First-principles data

Ag₂Cu₃Al₂ [P3m1], In_Al defect (site 3 of 4), dopant: In, 25%; r2SCAN meta-GGA; unit-cell parameter a: 2.852 Å; lattice constant c: 29.62 Å; mean dopant-site bond length (CN = 12): 2.818 Å; relative change in mean atomic volume: 4.251 %
TiCu2 [Cmcm]; DFT (PBEsol); unit-cell parameter a: 7.857 Å; cell length b: 4.510 Å; lattice constant c: 4.348 Å; theoretical density: 7.542 g/cm^3; average distance from each atom to its closest neighbor: 2.552 Å; closest atom–atom distance: 2.551 Å
GaAl6N7 [Imm2], C substituting for N (site 1 of 4), 7.14% C; r2SCAN meta-GGA; unit-cell parameter a: 3.109 Å; cell length b: 21.78 Å; lattice constant c: 4.423 Å; mean dopant-site bond length (CN = 4): 1.967 Å; relative change in mean atomic volume: 1.327 %
AgAlS2 [P3m1], Ga substituting for Ag, 1 in 9; HSE06 hybrid DFT; unit-cell parameter a: 3.525 Å; lattice constant c: 6.913 Å; mean dopant-site bond length (CN = 4): 2.759 Å; relative change in mean atomic volume: 1.111 %
La₈Bi₃Te₄Se [R3̄m]; r2SCAN meta-GGA; unit-cell parameter a: 9.216 Å; lattice constant c: 22.56 Å
Hf2SnGeO8 [Cmm2], Ga substituting for Sn, 1 in 4; r2SCAN meta-GGA; unit-cell parameter a: 6.645 Å; cell length b: 6.651 Å; lattice constant c: 6.252 Å; mean dopant-site bond length (CN = 6): 2.015 Å; relative change in mean atomic volume: -0.851 %
YPtCuGa₂ [P4/nmm], Zr_Y defect, 1-in-6 replacement; r2SCAN meta-GGA; unit-cell parameter a: 4.099 Å; lattice constant c: 10.43 Å; mean dopant-site bond length (CN = 16): 3.210 Å; relative change in mean atomic volume: -1.258 %
GeS₂ [P4₂/nmc], C_S defect, 1-in-16 replacement; r²SCAN+D3(BJ); unit-cell parameter a: 3.465 Å; lattice constant c: 10.90 Å; mean dopant-site bond length (CN = 2): 1.930 Å; relative change in mean atomic volume: -1.276 %
Rb₂AgCuBr₄Cl₂ [I4/mmm]; DFT (PBEsol); unit-cell parameter a: 7.337 Å; lattice constant c: 10.15 Å
RbNaZnS2 [C2/c], Cu substituting for Zn, 1 in 6; HSE06 hybrid DFT; unit-cell parameter a: 8.084 Å; cell length b: 11.82 Å; lattice constant c: 6.503 Å; mean dopant-site bond length (CN = 4): 2.358 Å; relative change in mean atomic volume: -0.301 %
Y₃Pt₂Au₃ [P31m], Gd_Y defect, 1-in-9 replacement; DFT (PBEsol); unit-cell parameter a: 7.243 Å; lattice constant c: 3.659 Å; mean dopant-site bond length (CN = 10): 3.055 Å; relative change in mean atomic volume: 0.244 %
TiNb₂Si₆ [C222], As_Si defect (next to 4 Nb, 9 Si and 1 Ti), 1-in-24 replacement; r2SCAN meta-GGA; unit-cell parameter a: 4.769 Å; cell length b: 8.292 Å; lattice constant c: 6.573 Å; mean dopant-site bond length (CN = 14): 2.873 Å; relative change in mean atomic volume: 0.436 %